Simulation summary

| Crystal | Symmetry | Case | Functional | Remark | Result | experimental value |
|---|---|---|---|---|---|---|
| chalcopyrite AgGaS2 | - | Ti dopant on an Ag site (Ti_Ag), 1 in 8 | DD-r2SCANH | doubtful: the moment doesn't fit the electron count, so bands are partly filled on this k-mesh | calculated maximum bandgap in the neighbourhood of the Fermi energy 1.033 eV; calculated HOMO-LUMO energy gap ΔE_HL 0.000 eV; total magnetization of the cell 2.75 μ_B; highest spin magnetic moment among all atomic sites 1.643 μ_B | undoped AgGaS2 (I-42d): band gap = 2.75 eV (298 K) |
| orthorhombic Ca2NbPt3Ge4 (calcium niobium platinum germanide) | #21 | Si dopant on a Ge site (Si_Ge) (site 3 of 3), 1 in 12 | r2SCAN | - | substitutional energy -0.24 eV | - |